Relaxed structures from a DFT study of an O vacancy near the interface of amorphous La2O3 on amorphous HfO2

They can include metastable forms and reference structures, such as a clean host or a free molecule. Learned potentials proposed many of the starting structures, and made any amorphous part.

A periodic cell (Hf40La36O133, charge -1, net moment 1 μB), relaxed in HSE06:
209
Lattice="11 0 0 0 11 0 0 0 24.8596" pbc="T T T"
La 1.926 9.256 0.046
O 4.443 6.206 0.319
Hf 9.589 7.149 0.298
O 8.265 2.236 0.381
La 1.139 4.8 0.482
O 0.501 7.503 0.801
La 7.595 10.566 0.912
O 0.694 10.909 0.873
La 4.413 1.975 1.107
O 0.274 3.008 1.538
La 7.522 4.378 1.534
O 8.823 8.54 1.458
O 5.898 8.619 1.558
O 9.469 5.634 1.659
O 2.825 8.65 2.006
O 6.001 0.605 2.262
O 4.051 3.738 2.487
La 4.04 5.993 2.87
La 0.755 0.77 2.995
O 1.486 5.665 2.965
O 6.373 5.776 3.086
La 0.76 7.891 3.186
La 4.542 9.775 3.174
O 3.235 0.804 3.256
O 9.469 0.225 3.45
La 7.717 7.704 3.428
O 8.105 3.495 3.592
La 10.555 4.191 3.655
La 7.501 1.247 4.06
O 9.787 7.761 4.445
O 1.036 9.924 4.42
O 6.651 9.46 4.466
O 0.986 2.561 4.554
La 3.46 2.785 4.581
O 3.944 8.133 4.884
O 4.156 5.008 5.089
O 5.75 2.327 5.332
La 6.509 4.574 5.361
La 9.839 10.048 5.627
O 7.316 6.716 5.802
O 10.129 4.383 5.864
La 2.617 10.573 6.116
O 8.382 0.813 6.195
La 5.73 8.408 6.439
La 2.727 6.522 6.585
La 9.594 6.507 6.684
O 0.667 7.476 6.652
O 2.8 1.954 6.798
La 0.5 2.697 6.972
O 5.046 10.598 7.015
O 0.538 10.877 7.084
La 6.571 1.307 7.491
O 9.166 8.772 7.643
O 2.989 8.867 7.644
O 1.755 4.55 7.727
O 6.535 3.653 7.857
O 4.396 5.837 8.012
La 3.917 3.498 8.322
La 0.619 8.95 8.485
O 5.809 8.365 8.925
O 9.648 5.742 8.979
La 4.293 10.131 9.271
O 0.27 2.389 9.373
O 4.662 1.445 9.463
O 7.386 0.188 9.599
La 7.705 4.712 9.646
La 7.982 8.899 9.665
La 0.756 5.079 9.945
O 1.925 7.116 9.91
O 2.059 10.392 9.977
La 4.349 6.738 10.063
La 9.614 0.878 10.301
O 2.834 3.828 10.376
O 10.225 9.511 10.387
O 8.456 2.868 10.658
La 1.96 1.5 10.76
O 5.819 4.089 11.231
La 6.223 1.763 11.353
O 3.99 8.606 11.585
La 1.45 8.717 11.678
O 10.992 1.399 12.219
O 8.27 5.287 12.198
O 7.54 9.265 12.213
O 3.789 1.608 12.3
O 10.92 7.002 12.271
O 1.021 4.59 12.415
O 4.45 5.927 12.375
O 8.391 0.963 12.485
La 3.257 3.909 12.73
La 9.394 3.216 12.925
Hf 6.382 5.078 12.937
La 8.768 7.438 12.966
O 1.911 10.566 13.158
O 7.076 3.145 13.445
Hf 4.311 7.721 13.375
O 5.897 0.649 13.635
O 2.314 7.388 13.567
Hf 7.725 10.578 13.643
O 6.321 7.121 13.688
Hf 0.812 6.082 13.814
Hf 0.292 0.428 14.015
Hf 3.645 0.439 13.976
O 9.715 9.941 14.056
O 1.774 1.877 14.415
O 4.362 9.519 14.398
O 5.189 4.406 14.523
O 10.633 4.519 14.723
O 2.327 4.846 14.873
O 7.92 5.765 14.947
O 10.337 7.251 14.908
Hf 6.257 2.26 15.04
O 10.289 1.921 15.052
O 4.232 1.989 15.094
O 7.663 8.984 15.412
O 4.532 7.178 15.503
O 7.681 0.776 15.576
Hf 1.037 3.254 15.648
Hf 6.632 7.092 15.79
O 0.276 10.466 15.919
Hf 9.824 8.911 16.001
O 2.864 10.869 15.982
Hf 4.021 4.75 16.148
O 8.076 3.291 16.178
Hf 9.465 5.375 16.22
Hf 4.068 9.139 16.402
O 5.303 0.123 16.533
Hf 9.255 1.621 16.846
O 2.759 3.303 16.817
O 5.38 3.048 16.913
O 0.305 5.873 16.944
O 8.704 7.19 17.044
Hf 6.945 10.283 17.102
Hf 3.767 1.491 17.189
O 5.908 5.566 17.239
O 2.373 8.376 17.239
O 5.862 8.494 17.263
O 8.969 10.489 17.346
Hf 1.506 10.255 17.538
O 3.329 5.982 17.614
O 10.889 8.875 17.803
Hf 7.031 3.744 17.905
O 1.779 1.33 17.964
O 8.726 4.9 18.11
O 7.744 1.816 18.262
Hf 1.42 6.638 18.302
O 3.555 10.383 18.282
O 10.109 1.179 18.84
O 1.429 4.584 19.025
Hf 4.803 6.285 18.951
O 6.302 10.365 19.027
Hf 0.644 2.692 19.092
O 4.6 1.737 19.179
Hf 8.905 6.596 19.16
O 8.468 8.595 19.196
Hf 9.869 10.085 19.267
O 6.85 6.564 19.626
O 0.899 10.415 19.562
O 10.854 6.977 19.707
O 7.025 3.506 19.901
O 4.461 4.594 19.852
Hf 4.511 10.844 19.968
O 2.755 6.675 20.09
O 4.776 7.99 20.063
Hf 6.675 8.638 20.141
O 10.01 3.264 20.327
Hf 8.43 1.94 20.362
O 1.768 2.652 20.808
Hf 5.246 2.891 20.823
Hf 2.432 4.723 20.839
O 8.604 10.89 20.765
O 3.16 9.703 21.142
O 10.344 9.161 21.224
O 9.063 5.887 21.282
O 5.772 9.989 21.425
O 0.655 5.248 21.531
Hf 1.225 9.993 21.454
O 6.724 1.738 21.641
O 4.148 1.101 21.683
Hf 3.615 7.693 21.832
O 7.595 8 21.783
Hf 10.81 7.063 21.927
O 3.716 3.541 22.067
Hf 10.123 4.083 22.289
O 6.089 4.286 22.33
O 9.078 2.259 22.433
O 1.539 8.169 22.403
Hf 7.346 5.98 22.474
Hf 8.593 9.632 22.507
O 3.009 5.898 22.585
O 1.1 0.466 22.692
O 5.383 6.756 22.68
Hf 2.457 2.075 22.847
Hf 5 10.758 23.135
O 0.644 3.149 23.372
O 8.38 4.449 23.406
O 9.701 8.148 23.353
Hf 7.258 2.628 23.508
Hf 4.478 4.812 23.654
O 10.596 5.79 23.672
O 4.099 8.876 23.652
O 6.697 9.483 23.838
O 9.066 10.784 23.965
O 3.364 0.642 24.137
O 6.061 1.029 24.209
O 3.051 3.475 24.442
O 7.42 6.684 24.418
La 10.456 1.5 24.589
Hf 5.68 7.795 24.63
O 5.851 3.664 24.784

A periodic cell (Hf80La72O267, charge +2), relaxed in HSE06:
419
Lattice="11 11 0 -11 11 0 0 0 24.8596" pbc="T T T"
La -9.033 9.195 0.117
La 1.974 9.27 0.061
O 4.447 6.192 0.291
Hf -1.377 7.172 0.301
La 1.202 15.702 0.337
O 4.429 17.183 0.317
Hf -1.306 18.139 0.346
O -2.742 13.22 0.364
O 8.296 13.206 0.373
La 1.115 4.791 0.45
O 0.513 7.56 0.798
La -3.396 10.541 0.924
La 7.6 10.576 0.883
O -10.259 10.864 0.892
O 0.712 10.908 0.881
O 0.601 18.385 0.879
La -6.532 12.944 1.119
La 4.433 12.964 1.143
La -3.437 15.414 1.418
O -2.121 19.563 1.412
O 0.299 2.97 1.538
La -3.383 4.377 1.466
O -2.196 8.522 1.464
O 5.924 8.651 1.525
O 0.307 14.044 1.508
O -1.423 5.606 1.6
O -5.102 8.603 1.586
O -1.5 16.651 1.698
O 2.881 8.589 2.027
O -8.112 8.629 2.065
O -4.918 11.586 2.321
O 6.052 11.618 2.281
O 3.825 14.775 2.413
O -6.688 14.708 2.521
La 4.022 5.977 2.742
O 1.547 5.637 2.866
La 4.057 16.978 2.876
La -10.157 11.772 2.998
La 0.79 11.776 2.986
O -4.59 16.85 2.982
O -4.589 5.721 3.059
La 0.813 7.887 3.196
La 4.585 9.786 3.179
O 3.282 11.812 3.154
O -7.677 11.861 3.178
La -6.415 9.77 3.25
La 7.773 7.777 3.37
O -1.52 11.222 3.404
La 0.857 18.948 3.358
O -2.822 3.478 3.531
La -3.286 7.697 3.451
O 9.581 11.21 3.497
O -2.894 14.539 3.501
La -0.386 4.177 3.616
La -0.365 15.271 3.669
O 1.597 16.826 3.688
La 7.61 12.225 4.025
La -3.386 12.317 4.045
O -1.189 7.77 4.418
O 1.09 9.934 4.397
O -1.22 18.854 4.45
O 1.092 2.603 4.518
O -4.406 9.337 4.549
O 6.679 9.463 4.492
O -9.842 9.994 4.501
O 1.01 13.577 4.514
La 3.499 13.742 4.551
La -7.461 13.77 4.576
O 4.152 5.096 4.981
O -7.124 8.116 4.956
O 3.95 8.311 5.009
La -4.466 15.659 5.016
O 4.3 15.93 5.037
La -4.395 4.513 5.246
O 5.819 13.27 5.276
O -5.145 13.431 5.492
La -1.087 10.02 5.63
La 9.91 10.063 5.688
O -3.659 17.67 5.741
O -0.836 4.343 5.839
O -3.631 6.625 5.822
O -0.937 15.341 5.84
La 2.696 10.381 6.159
O -2.478 11.843 6.179
O 8.473 11.867 6.205
La -8.329 10.437 6.259
La 2.604 17.341 6.342
O 0.787 7.492 6.519
La -5.334 8.163 6.528
La 5.817 8.357 6.466
O 0.666 18.557 6.534
La 2.809 6.434 6.56
La -1.321 6.499 6.605
La -1.413 17.511 6.624
O -8.129 12.866 6.726
O 2.851 12.87 6.707
La 0.571 2.64 6.889
La 0.528 13.574 6.872
O -5.914 10.389 7.119
O 5.091 10.479 7.123
O 0.632 10.756 7.093
O -10.4 10.809 7.19
La -4.372 12.108 7.427
La 6.594 12.245 7.413
O -1.752 8.762 7.627
O 1.685 15.457 7.632
O -1.91 19.778 7.631
O 1.792 4.502 7.678
O -7.939 8.614 7.819
O 3.129 8.623 7.8
O 4.29 16.769 7.892
O 4.512 5.618 8.033
O 6.467 14.506 8.004
La -7.07 14.36 8.335
La 3.897 14.439 8.257
La 0.672 8.828 8.5
La 0.643 19.787 8.524
O -4.499 13.983 8.828
O -1.337 5.894 8.903
O -1.432 16.89 8.906
O -5.054 8.058 9.073
O 5.94 8.128 9.107
O 0.5 2.368 9.309
La 4.386 9.938 9.347
O 0.502 13.261 9.286
La -6.658 9.86 9.366
O -3.563 11.097 9.493
O 7.425 11.242 9.518
La -3.27 4.788 9.566
La -2.899 8.893 9.635
O -6.707 12.203 9.587
O 4.449 12.336 9.587
La 8.064 8.963 9.666
La -3.251 15.742 9.78
La 0.637 4.902 9.888
La 0.521 15.828 9.891
La 3.931 17.579 9.94
La 4.075 6.581 10.039
O 1.793 7.038 9.985
O -8.923 10.227 10.004
O 2.14 10.259 9.985
O 1.664 18.039 10.013
La -1.31 11.989 10.226
La 9.695 11.997 10.18
O -0.711 9.644 10.334
O 2.88 15.026 10.343
O 2.943 3.986 10.387
O -0.758 20.611 10.364
O -1.945 3.293 10.558
La -8.907 12.346 10.706
La 2.134 12.366 10.69
O -1.644 14.454 10.655
La -4.957 12.742 11.088
O 5.891 15.073 11.139
La 6.131 12.775 11.282
O -5.079 14.998 11.413
O -7.084 8.558 11.551
O 3.965 8.559 11.578
La 1.377 8.788 11.728
La 1.298 19.796 11.731
O -3.104 5.894 11.764
O -3.081 16.814 11.928
O 8.331 12.139 12.131
O -2.744 12.24 12.089
O 0.052 1.347 12.218
O 0.064 12.31 12.222
O -3.282 9.528 12.267
O 7.63 9.493 12.349
O 4.448 16.886 12.297
O 0.937 4.645 12.396
O 4.48 5.897 12.381
O -0.185 7.119 12.356
O -7.206 12.615 12.363
O 3.827 12.67 12.374
O 0.936 15.635 12.405
O -0.26 18.113 12.374
La 3.18 3.908 12.739
La 3.18 14.948 12.669
Hf -4.61 5.131 12.812
La -1.398 3.224 12.864
La -1.373 14.218 12.966
Hf -4.588 16.085 13.029
La -2.302 7.664 13.085
O -9.041 10.668 13.191
O 2.032 10.714 13.19
La -2.351 18.665 13.154
Hf -6.758 7.671 13.293
Hf 4.265 7.69 13.345
O 7.215 14.3 13.357
O 2.242 18.408 13.533
O 2.261 7.444 13.555
Hf -3.001 10.985 13.559
Hf 8.004 10.955 13.626
O -5.052 11.658 13.568
O 6.003 11.764 13.589
O -4.759 7.184 13.658
O -3.706 14.307 13.685
Hf 0.75 6.138 13.796
O 6.264 7.161 13.776
Hf 0.715 17.15 13.759
Hf -7.233 11.287 13.95
Hf 3.853 11.367 13.982
Hf 0.347 0.554 14.119
O -1.153 9.825 14.106
O 9.831 9.865 14.139
Hf 0.363 11.496 14.099
O -6.647 9.385 14.42
O 4.395 9.439 14.437
O 5.218 15.351 14.45
O -1.465 1.495 14.536
O -1.494 12.377 14.5
O -5.92 15.255 14.47
O 1.286 2.228 14.662
O -0.398 4.543 14.728
O 1.135 13.228 14.775
O -0.358 15.603 14.759
O 2.36 5.022 14.885
O -3.094 5.844 14.861
Hf -4.934 13.291 14.886
Hf 6.285 13.449 14.947
O 2.398 15.971 14.859
O -0.68 7.218 15.028
O -3.151 16.734 14.992
O -6.947 12.894 15.061
O 4.174 12.969 15.084
O -0.661 18.234 15.09
O -3.37 8.952 15.43
O -6.542 7.01 15.462
O 4.452 7.059 15.506
O 7.637 8.97 15.483
Hf -4.432 7.132 15.721
O -3.571 11.801 15.687
O 7.452 11.766 15.679
Hf 6.573 7.128 15.838
O -8.345 10.768 15.895
O 2.678 10.86 15.887
Hf 1.258 14.788 15.943
Hf 1.135 3.677 15.98
O -2.931 3.302 16.065
Hf 4.083 4.962 16.099
Hf -1.286 8.905 16.061
Hf 4.215 15.904 16.116
Hf -1.297 19.958 16.094
Hf -1.577 5.453 16.153
O -0.074 10.951 16.152
O 10.948 11.005 16.195
Hf -1.553 16.492 16.211
Hf -7.102 9.06 16.407
Hf 3.927 9.133 16.421
O -2.147 14.298 16.433
O -5.936 10.988 16.454
O 5.09 11.004 16.513
Hf -1.784 12.299 16.641
Hf 9.261 12.46 16.654
O -5.371 13.92 16.79
O 2.973 3.435 16.86
O 0.41 5.658 16.9
O 5.479 14.016 16.857
O 2.994 14.486 16.871
Hf -4.239 10.234 17.035
O 0.422 16.471 17.014
O -2.273 7.22 17.07
Hf 6.819 10.269 17.069
O -2.308 18.242 17.083
O -0.326 2.904 17.175
O -5.061 5.571 17.21
O -5.284 8.433 17.202
O 2.224 8.44 17.25
Hf -7.262 12.496 17.178
Hf 3.766 12.546 17.157
O -5.089 16.54 17.224
O 5.726 8.466 17.257
O 2.196 19.324 17.253
O -2.243 10.346 17.405
O 8.815 10.47 17.448
Hf 1.403 10.41 17.544
Hf -9.581 10.347 17.564
O 3.345 17.017 17.644
O 3.336 6.066 17.655
O -0.151 8.997 17.783
O 1.702 12.567 17.804
Hf -3.757 14.598 17.829
O -0.174 19.964 17.773
Hf 7.131 14.659 17.867
O -2.25 4.907 18.043
O -9.174 12.388 18.004
O -2.26 15.989 18.133
O -3.22 12.704 18.224
O 7.911 12.828 18.22
Hf 1.432 6.593 18.323
O -7.536 10.325 18.263
O 3.391 10.509 18.276
Hf 1.46 17.598 18.345
O -0.867 12.164 18.661
O 1.422 4.514 19.012
Hf -6.17 6.238 18.978
Hf 4.843 6.236 18.979
O -4.788 10.278 18.978
O 6.201 10.349 19.007
O -6.406 12.695 19.122
O 1.438 15.342 19.066
O -0.889 1.067 19.179
Hf 0.557 2.647 19.191
Hf -2.107 6.547 19.19
O 8.431 8.567 19.237
O 4.566 12.747 19.169
O -2.523 8.539 19.287
Hf -1.186 10.09 19.27
Hf -2.134 17.591 19.254
Hf 9.84 10.04 19.354
Hf 0.686 13.509 19.354
O -4.164 6.533 19.609
O -0.148 6.958 19.644
O -10.068 10.336 19.586
O 0.852 10.613 19.601
O -4.171 17.547 19.68
O -0.127 17.952 19.659
O -3.999 14.473 19.799
O 4.4 4.561 19.858
Hf -6.541 10.808 19.949
O 7.023 14.43 19.875
O 4.445 15.573 19.887
Hf 4.437 10.842 19.965
O 2.684 6.653 20.1
O -6.252 7.908 20.116
O 4.752 7.943 20.061
Hf -4.35 8.6 20.149
O 2.676 17.599 20.084
Hf 6.643 8.652 20.174
O -1.06 3.325 20.328
O -1.01 14.184 20.338
Hf -2.633 12.908 20.352
Hf 8.446 12.876 20.379
Hf 2.415 4.694 20.846
O 8.479 10.771 20.821
O -2.42 10.893 20.75
Hf -5.781 13.873 20.781
Hf 5.273 13.862 20.823
O 1.713 2.627 20.854
O 1.782 13.492 20.944
Hf 2.451 15.663 20.874
O 3.087 9.655 21.055
O -0.663 9.149 21.191
O -7.828 9.663 21.176
O -0.643 20.117 21.246
O -1.95 5.899 21.284
O -1.923 16.856 21.301
O 5.672 9.946 21.414
O -5.23 9.991 21.395
O 0.626 5.233 21.504
Hf -9.763 9.963 21.488
Hf 1.192 9.996 21.469
O 0.641 16.174 21.501
O -6.862 12.083 21.644
O -4.292 12.735 21.6
O 4.127 12.057 21.703
O 6.705 12.687 21.662
Hf 3.589 7.681 21.825
O -3.47 7.974 21.811
O 7.586 7.967 21.797
Hf -0.185 7.051 21.925
Hf -7.388 7.654 21.887
Hf -0.153 18.015 21.944
O -7.29 14.509 22.061
O 3.732 14.498 22.076
Hf -0.876 4.063 22.297
Hf -0.898 15.048 22.309
O -4.903 15.266 22.273
O 6.122 15.255 22.324
O -1.913 2.223 22.421
O 1.521 8.169 22.419
O -1.942 13.232 22.425
O 1.551 19.126 22.428
Hf -3.643 5.964 22.511
Hf -2.441 9.605 22.509
Hf 8.609 9.571 22.547
Hf -3.664 16.967 22.488
O 2.995 5.876 22.572
O 2.988 16.844 22.599
O -5.627 6.689 22.716
O 5.376 6.729 22.677
O -9.9 11.453 22.701
O 1.127 11.405 22.782
Hf 2.513 12.998 22.918
Hf -8.541 13.055 22.869
Hf -6.01 10.729 23.12
Hf 5.037 10.741 23.149
O -1.33 8.125 23.326
O 0.64 3.142 23.386
O -2.599 4.425 23.43
O 0.643 14.122 23.39
O -2.622 15.428 23.429
O -1.255 19.078 23.366
Hf -3.754 13.596 23.492
Hf 7.279 13.593 23.506
Hf 4.479 4.789 23.624
O -6.895 8.83 23.648
O 4.109 8.864 23.626
O -0.394 5.803 23.651
Hf 4.521 15.784 23.656
O -0.367 16.74 23.666
O -4.316 9.457 23.84
O 6.717 9.473 23.809
O -1.938 10.755 23.949
O 9.104 10.749 23.975
O -7.62 11.616 24.12
O 3.415 11.59 24.192
O -4.933 11.997 24.186
O 6.09 12.015 24.231
O 3.084 14.406 24.426
O -3.584 17.658 24.429
O 3.063 3.46 24.455
O -3.58 6.653 24.453
La -0.505 1.454 24.604
Hf 5.691 7.78 24.619
La -0.555 12.466 24.606
Hf -5.313 7.769 24.666
O -5.14 14.652 24.729
O 5.877 14.658 24.79
